## anti-Ruddlesden-Popper Sr$_4$P$_2$O in I4/mmm, no. 139, hole carriers
HSE06 + spin-orbit coupling results
600 K Seebeck coefficient when doped to 1e+18 carriers per cubic centimeter: 699 μV/K
600 K Seebeck coefficient when doped to 1e+19 carriers per cubic centimeter: 501 μV/K
600 K Seebeck coefficient when doped to 1e+20 carriers per cubic centimeter: 305 μV/K
600 K Seebeck coefficient when doped to 1e+21 carriers per cubic centimeter: 128 μV/K

## monoclinic calcium molybdenum oxide CaMo$_2$O$_7$ in P2$_1$, no. 4, hole carriers
HSE06 + spin-orbit coupling results
remark: The holes are so heavy that they may hop rather than move in bands, which the calculation assumes
600 K Seebeck coefficient when doped to 1e+18 carriers per cubic centimeter: 865 μV/K
600 K Seebeck coefficient when doped to 1e+19 carriers per cubic centimeter: 667 μV/K
600 K Seebeck coefficient when doped to 1e+20 carriers per cubic centimeter: 468 μV/K
600 K Seebeck coefficient when doped to 1e+21 carriers per cubic centimeter: 270 μV/K

## HoPtSb in F-43m, electrons
r2SCAN + spin-orbit coupling results
remark: The undoped crystal's own electrons and holes change the coefficient by 10 μV/K or more up to 10¹⁸ per cm³ at 600 K and up to 10¹⁹ at 900 K, and the second set's often at heavier doping and lower temperature too. Those values hang on the gap, and on giving electrons and holes the same relaxation time. In the DFT code and without spin-orbit coupling, HSE06 gives these bands a gap of 0.74 eV
600 K Seebeck coefficient when doped to 1e+18 carriers per cubic centimeter: -137 μV/K
600 K Seebeck coefficient when doped to 1e+19 carriers per cubic centimeter: -218 μV/K
600 K Seebeck coefficient when doped to 1e+20 carriers per cubic centimeter: -219 μV/K
600 K Seebeck coefficient when doped to 1e+21 carriers per cubic centimeter: -126 μV/K

## trigonal AlGeP in P3m1, no. 156, conduction electrons
r2SCAN + spin-orbit coupling results
remark: The undoped crystal's own electrons and holes change the coefficient by 10 μV/K or more up to 10¹⁸ per cm³ at 900 K, and the second set's often at heavier doping and lower temperature too. Those values hang on the gap, and on giving electrons and holes the same relaxation time. r2SCAN usually makes a gap too narrow. HSE06 gives these bands a gap of 1.20 eV
600 K Seebeck coefficient when doped to 1e+18 carriers per cubic centimeter: -616 μV/K
600 K Seebeck coefficient when doped to 1e+19 carriers per cubic centimeter: -419 μV/K
600 K Seebeck coefficient when doped to 1e+20 carriers per cubic centimeter: -228 μV/K
600 K Seebeck coefficient when doped to 1e+21 carriers per cubic centimeter: -85 μV/K

## trigonal cadmium zinc sulfide CdZn$_4$S$_5$ in P3m1, no. 156, hole carriers
HSE06 + spin-orbit coupling results
600 K Seebeck coefficient when doped to 1e+18 carriers per cubic centimeter: 579 μV/K
600 K Seebeck coefficient when doped to 1e+19 carriers per cubic centimeter: 382 μV/K
600 K Seebeck coefficient when doped to 1e+20 carriers per cubic centimeter: 190 μV/K
600 K Seebeck coefficient when doped to 1e+21 carriers per cubic centimeter: 63 μV/K

## tetragonal zinc beryllium selenide ZnBeSe$_2$ in I$\bar{4}$2d, no. 122, conduction electrons
r2SCAN + spin-orbit coupling results
600 K Seebeck coefficient when doped to 1e+18 carriers per cubic centimeter: -514 μV/K
600 K Seebeck coefficient when doped to 1e+19 carriers per cubic centimeter: -319 μV/K
600 K Seebeck coefficient when doped to 1e+20 carriers per cubic centimeter: -158 μV/K
600 K Seebeck coefficient when doped to 1e+21 carriers per cubic centimeter: -73 μV/K

## rhombohedral magnesium tin telluride MgSnTe$_2$ in R$\bar{3}$m, no. 166, hole carriers
r2SCAN + spin-orbit coupling results
remark: The undoped crystal's own electrons and holes change the coefficient by 10 μV/K or more up to 10¹⁹ per cm³ at 300 K, up to 10²⁰ at 600 K and up to 10²⁰ at 900 K, and the second set's often at heavier doping and lower temperature too. Those values, of which some even have their sign reversed, hang on the overlap, and on giving electrons and holes the same relaxation time. r2SCAN can close a real gap. HSE06 gives these bands no gap
600 K Seebeck coefficient when doped to 1e+18 carriers per cubic centimeter: -92 μV/K
600 K Seebeck coefficient when doped to 1e+19 carriers per cubic centimeter: -78 μV/K
600 K Seebeck coefficient when doped to 1e+20 carriers per cubic centimeter: 51 μV/K

## double perovskite Ba$_2$InSbO$_6$, conduction electrons
HSE06 + spin-orbit coupling results
600 K Seebeck coefficient when doped to 1e+18 carriers per cubic centimeter: -389 μV/K
600 K Seebeck coefficient when doped to 1e+19 carriers per cubic centimeter: -200 μV/K
600 K Seebeck coefficient when doped to 1e+20 carriers per cubic centimeter: -63 μV/K

## theta-alumina, hole carriers
HSE06 + spin-orbit coupling results
600 K Seebeck coefficient when doped to 1e+18 carriers per cubic centimeter: 743 μV/K
600 K Seebeck coefficient when doped to 1e+19 carriers per cubic centimeter: 545 μV/K
600 K Seebeck coefficient when doped to 1e+20 carriers per cubic centimeter: 348 μV/K
600 K Seebeck coefficient when doped to 1e+21 carriers per cubic centimeter: 159 μV/K

## orthorhombic barium silver tin sulfide BaAg$_2$SnS$_4$ in I222, no. 23, conduction electrons
r2SCAN + spin-orbit coupling results
remark: The undoped crystal's own electrons and holes change the coefficient by 10 μV/K or more up to 10¹⁸ per cm³ at 900 K, and the second set's often at heavier doping and lower temperature too. Those values hang on the gap, and on giving electrons and holes the same relaxation time. r2SCAN usually makes a gap too narrow. HSE06 gives these bands a gap of 1.38 eV
600 K Seebeck coefficient when doped to 1e+18 carriers per cubic centimeter: -443 μV/K
600 K Seebeck coefficient when doped to 1e+19 carriers per cubic centimeter: -250 μV/K
600 K Seebeck coefficient when doped to 1e+20 carriers per cubic centimeter: -91 μV/K

## monoclinic strontium platinum arsenide SrPt$_4$As$_6$ in C2/c, no. 15, hole carriers
r2SCAN + spin-orbit coupling results
remark: The undoped crystal's own electrons and holes change the coefficient by 10 μV/K or more up to 10¹⁹ per cm³ at 600 K and up to 10²⁰ at 900 K, and the second set's often at heavier doping and lower temperature too. Those values, of which some even have their sign reversed, hang on the gap, and on giving electrons and holes the same relaxation time. r2SCAN usually makes a gap too narrow. HSE06 gives these bands a gap of 0.49 eV
600 K Seebeck coefficient when doped to 1e+18 carriers per cubic centimeter: 20 μV/K
600 K Seebeck coefficient when doped to 1e+19 carriers per cubic centimeter: 347 μV/K
600 K Seebeck coefficient when doped to 1e+20 carriers per cubic centimeter: 240 μV/K
600 K Seebeck coefficient when doped to 1e+21 carriers per cubic centimeter: 76 μV/K

## orthorhombic niobium rhodium silicide NbRhSi in Pnma, no. 62, hole carriers
HSE06 + spin-orbit coupling results
600 K Seebeck coefficient when doped to 1e+18 carriers per cubic centimeter: 9 μV/K
600 K Seebeck coefficient when doped to 1e+19 carriers per cubic centimeter: 9 μV/K
600 K Seebeck coefficient when doped to 1e+20 carriers per cubic centimeter: 10 μV/K
600 K Seebeck coefficient when doped to 1e+21 carriers per cubic centimeter: 15 μV/K

## NaCl-type praseodymium nitride, hole carriers
HSE results
600 K Seebeck coefficient when doped to 1e+18 carriers per cubic centimeter: 450 μV/K
600 K Seebeck coefficient when doped to 1e+19 carriers per cubic centimeter: 478 μV/K
600 K Seebeck coefficient when doped to 1e+20 carriers per cubic centimeter: 292 μV/K
600 K Seebeck coefficient when doped to 1e+21 carriers per cubic centimeter: 137 μV/K

## orthorhombic magnesium orthostannate (Mg$_2$SnO$_4$) in Pbam, no. 55, conduction electrons
r2SCAN + spin-orbit coupling results
600 K Seebeck coefficient when doped to 1e+18 carriers per cubic centimeter: -442 μV/K
600 K Seebeck coefficient when doped to 1e+19 carriers per cubic centimeter: -249 μV/K
600 K Seebeck coefficient when doped to 1e+20 carriers per cubic centimeter: -90 μV/K

## orthorhombic AgAsS in Pnma, no. 62, conduction electrons
r2SCAN + spin-orbit coupling results
remark: The undoped crystal's own electrons and holes change the coefficient by 10 μV/K or more up to 10¹⁹ per cm³ at 300 K, up to 10¹⁹ at 600 K and up to 10²⁰ at 900 K, and the second set's often at heavier doping and lower temperature too. Those values hang on the gap, and on giving electrons and holes the same relaxation time. r2SCAN usually makes a gap too narrow. HSE06 gives these bands a gap of 0.60 eV
600 K Seebeck coefficient when doped to 1e+18 carriers per cubic centimeter: -72 μV/K
600 K Seebeck coefficient when doped to 1e+19 carriers per cubic centimeter: -151 μV/K
600 K Seebeck coefficient when doped to 1e+20 carriers per cubic centimeter: -188 μV/K
600 K Seebeck coefficient when doped to 1e+21 carriers per cubic centimeter: -61 μV/K

## triclinic Tl$_3$SbS$_4$ in P$\bar{1}$, no. 2, conduction electrons
r2SCAN + spin-orbit coupling results
600 K Seebeck coefficient when doped to 1e+18 carriers per cubic centimeter: -536 μV/K
600 K Seebeck coefficient when doped to 1e+19 carriers per cubic centimeter: -341 μV/K
600 K Seebeck coefficient when doped to 1e+20 carriers per cubic centimeter: -165 μV/K
600 K Seebeck coefficient when doped to 1e+21 carriers per cubic centimeter: -61 μV/K

## β-zirconium diiodide, hole carriers
HSE06 + spin-orbit coupling results
600 K Seebeck coefficient when doped to 1e+18 carriers per cubic centimeter: 434 μV/K
600 K Seebeck coefficient when doped to 1e+19 carriers per cubic centimeter: 445 μV/K
600 K Seebeck coefficient when doped to 1e+20 carriers per cubic centimeter: 260 μV/K
600 K Seebeck coefficient when doped to 1e+21 carriers per cubic centimeter: 117 μV/K

## tetragonal silica (SiO$_2$) in I$\bar{4}$2d, no. 122, conduction electrons
HSE06 + spin-orbit coupling results
600 K Seebeck coefficient when doped to 1e+18 carriers per cubic centimeter: -506 μV/K
600 K Seebeck coefficient when doped to 1e+19 carriers per cubic centimeter: -310 μV/K
600 K Seebeck coefficient when doped to 1e+20 carriers per cubic centimeter: -133 μV/K

## Ca2LaSbO6 in P21/c, electrons
r2SCAN + spin-orbit coupling results
600 K Seebeck coefficient when doped to 1e+18 carriers per cubic centimeter: -599 μV/K
600 K Seebeck coefficient when doped to 1e+19 carriers per cubic centimeter: -403 μV/K
600 K Seebeck coefficient when doped to 1e+20 carriers per cubic centimeter: -223 μV/K
600 K Seebeck coefficient when doped to 1e+21 carriers per cubic centimeter: -116 μV/K

## cubic calcium metatantalate, hole carriers
HSE06 + spin-orbit coupling results
600 K Seebeck coefficient when doped to 1e+18 carriers per cubic centimeter: 829 μV/K
600 K Seebeck coefficient when doped to 1e+19 carriers per cubic centimeter: 630 μV/K
600 K Seebeck coefficient when doped to 1e+20 carriers per cubic centimeter: 432 μV/K
600 K Seebeck coefficient when doped to 1e+21 carriers per cubic centimeter: 237 μV/K

## monoclinic gallium aluminum nitride GaAl$_3$N$_4$ in Cm, no. 8, conduction electrons
r2SCAN + spin-orbit coupling results
600 K Seebeck coefficient when doped to 1e+18 carriers per cubic centimeter: -422 μV/K
600 K Seebeck coefficient when doped to 1e+19 carriers per cubic centimeter: -230 μV/K
600 K Seebeck coefficient when doped to 1e+20 carriers per cubic centimeter: -80 μV/K

## orthorhombic barium metatantalate (BaTa$_2$O$_6$) in Pmma, no. 51, conduction electrons
HSE06 + spin-orbit coupling results
600 K Seebeck coefficient when doped to 1e+18 carriers per cubic centimeter: -619 μV/K
600 K Seebeck coefficient when doped to 1e+19 carriers per cubic centimeter: -421 μV/K
600 K Seebeck coefficient when doped to 1e+20 carriers per cubic centimeter: -226 μV/K
600 K Seebeck coefficient when doped to 1e+21 carriers per cubic centimeter: -64 μV/K

## rock-salt ScAs in Fm-3m, electrons
r2SCAN + spin-orbit coupling results
remark: The undoped crystal's own electrons and holes change the coefficient by 10 μV/K or more up to 10²¹ per cm³ at 300 K, up to 10²¹ at 600 K and up to 10²¹ at 900 K, and the second set's often at heavier doping and lower temperature too. Those values hang on the overlap, and on giving electrons and holes the same relaxation time. r2SCAN can close a real gap. HSE06 gives these bands no gap
600 K Seebeck coefficient when doped to 1e+18 carriers per cubic centimeter: -10 μV/K
600 K Seebeck coefficient when doped to 1e+19 carriers per cubic centimeter: -10 μV/K
600 K Seebeck coefficient when doped to 1e+20 carriers per cubic centimeter: -10 μV/K
600 K Seebeck coefficient when doped to 1e+21 carriers per cubic centimeter: -15 μV/K

## triclinic C$_{26}$H$_{32}$N$_4$O$_8$Zn in P$\bar{1}$, no. 2, conduction electrons
r2SCAN + spin-orbit coupling results
600 K Seebeck coefficient when doped to 1e+18 carriers per cubic centimeter: -725 μV/K
600 K Seebeck coefficient when doped to 1e+19 carriers per cubic centimeter: -526 μV/K
600 K Seebeck coefficient when doped to 1e+20 carriers per cubic centimeter: -327 μV/K
600 K Seebeck coefficient when doped to 1e+21 carriers per cubic centimeter: -122 μV/K

## orthorhombic titanium cobalt phosphide TiCoP in Pnma, no. 62, conduction electrons
r2SCAN + spin-orbit coupling results
remark: The undoped crystal's own electrons and holes change the coefficient by 10 μV/K or more up to 10²⁰ per cm³ at 300 K, up to 10²¹ at 600 K and up to 10²¹ at 900 K, and the second set's often at heavier doping and lower temperature too. Those values, of which some even have their sign reversed, hang on the overlap, and on giving electrons and holes the same relaxation time. r2SCAN can close a real gap. HSE06 gives these bands no gap
600 K Seebeck coefficient when doped to 1e+18 carriers per cubic centimeter: -7 μV/K
600 K Seebeck coefficient when doped to 1e+19 carriers per cubic centimeter: -7 μV/K
600 K Seebeck coefficient when doped to 1e+20 carriers per cubic centimeter: -12 μV/K
600 K Seebeck coefficient when doped to 1e+21 carriers per cubic centimeter: -42 μV/K

## akimotoite (magnesium metasilicate), conduction electrons
r2SCAN + spin-orbit coupling results
600 K Seebeck coefficient when doped to 1e+18 carriers per cubic centimeter: -467 μV/K
600 K Seebeck coefficient when doped to 1e+19 carriers per cubic centimeter: -273 μV/K
600 K Seebeck coefficient when doped to 1e+20 carriers per cubic centimeter: -106 μV/K

## triclinic Al$_{17}$O$_{21}$N$_3$ in P1, no. 1, hole carriers
HSE06 + spin-orbit coupling results
remark: The holes are so heavy that they may hop rather than move in bands, which the calculation assumes
600 K Seebeck coefficient when doped to 1e+18 carriers per cubic centimeter: 776 μV/K
600 K Seebeck coefficient when doped to 1e+19 carriers per cubic centimeter: 578 μV/K
600 K Seebeck coefficient when doped to 1e+20 carriers per cubic centimeter: 380 μV/K
600 K Seebeck coefficient when doped to 1e+21 carriers per cubic centimeter: 180 μV/K

## lacroixite (NaAl(PO$_4$)F), conduction electrons
r2SCAN + spin-orbit coupling results
600 K Seebeck coefficient when doped to 1e+18 carriers per cubic centimeter: -489 μV/K
600 K Seebeck coefficient when doped to 1e+19 carriers per cubic centimeter: -294 μV/K
600 K Seebeck coefficient when doped to 1e+20 carriers per cubic centimeter: -121 μV/K

## orthorhombic silver magnesium scandium fluoride Ag$_2$MgScF$_7$ in Imm2, no. 44, conduction electrons
HSE06 + spin-orbit coupling results
600 K Seebeck coefficient when doped to 1e+18 carriers per cubic centimeter: -520 μV/K
600 K Seebeck coefficient when doped to 1e+19 carriers per cubic centimeter: -324 μV/K
600 K Seebeck coefficient when doped to 1e+20 carriers per cubic centimeter: -144 μV/K

## monoclinic rubidium beryllium fluoride RbBe$_2$F$_5$ in C2, no. 5, hole carriers
HSE06 + spin-orbit coupling results
remark: The holes are so heavy that they may hop rather than move in bands, which the calculation assumes
600 K Seebeck coefficient when doped to 1e+18 carriers per cubic centimeter: 880 μV/K
600 K Seebeck coefficient when doped to 1e+19 carriers per cubic centimeter: 681 μV/K
600 K Seebeck coefficient when doped to 1e+20 carriers per cubic centimeter: 483 μV/K
600 K Seebeck coefficient when doped to 1e+21 carriers per cubic centimeter: 286 μV/K

## MgSn(PO4)2 in C2/m, electrons
r2SCAN + spin-orbit coupling results
600 K Seebeck coefficient when doped to 1e+18 carriers per cubic centimeter: -515 μV/K
600 K Seebeck coefficient when doped to 1e+19 carriers per cubic centimeter: -318 μV/K
600 K Seebeck coefficient when doped to 1e+20 carriers per cubic centimeter: -141 μV/K
600 K Seebeck coefficient when doped to 1e+21 carriers per cubic centimeter: -41 μV/K

## monoclinic strontium calcium tin oxide SrCa$_3$Sn$_4$O$_{12}$ in Pm, no. 6, conduction electrons
HSE06 + spin-orbit coupling results
600 K Seebeck coefficient when doped to 1e+18 carriers per cubic centimeter: -459 μV/K
600 K Seebeck coefficient when doped to 1e+19 carriers per cubic centimeter: -265 μV/K
600 K Seebeck coefficient when doped to 1e+20 carriers per cubic centimeter: -101 μV/K